Calculated properties

Calculations on the reaction Ru(cymene)(chd·H)* + H2 → RuH(cymene)(chd·H)* + H* (with that H on an atom that held the fragment) on hydroxylated monoclinic ZrO2(-111), with 4.5 bridging OH per nm², carrying the product of O-H* + Ru(cymene)(chd) → O-Ru(cymene)(chd·H)* (1.33 nm² cell) with r²SCAN+rVV10 yield a final-state (FS) bond length of the new H–O bond of 0.98 Å and a final-state (FS) bond length of the new Ru–H bond of 1.75 Å.
Calculations on the reaction hexyne → C6H9* + H* (by C-H scission; hexyne = 3-hexyne) on OH-terminated disordered RuO<sub>2</sub> layer on Ru(0001) at 3.8 OH/nm², modelling native ruthenium oxide (supercell area of 1.57 nm²) with r²SCAN+rVV10 (remark: one patch of a glass that a learned potential made) yield a final-state (FS) bond length of the new H–O bond of 0.98 Å.
With r²SCAN+rVV10, we obtain for the reaction Ru(EtCp)* + H2 → RuH(EtCp)* + H* (with that H on an atom that held the fragment) on amorphous TiO<sub>2</sub> with 4.1 OH per nm² after the reaction O-H* + Ru(EtCp)(NC4H4) → O-Ru(EtCp)* + pyrrole (supercell area of 1.46 nm²) (remark: one patch of a glass that a learned potential made; the path runs on past a lower product) a final-state (FS) bond length of the new H–O bond of 0.97 Å and a final-state (FS) bond length of the new Ru–H bond of 1.67 Å.